First-principles data

When the monoclinic Sc3Ga2N5(001) surface (space group C2/m, no. 12) (t_film = 4.9 Å) is calculated with DFT (PBEsol), the γ_surf is 1.98 J/m2.
We ran DFT (PBE) on rhombohedral MgSnO3 (space group R32, no. 155) and found that its ε∞ (isotropic average) is 4.020, its polarization-averaged long-wavelength refractive index is 2.005 and its optical anisotropy Δn (ne − no) is 0.020.